r²SCAN+U gives FeNa2KF6 (space group C2/m, no. 12) a net magnetic moment μ of 0.0 Bohr magnetons per atom.
GW (G0W0 from r²SCAN) gives CoKCs2F6 (space group Fm-3m, no. 225) a calculated Eg of 5.7 eV.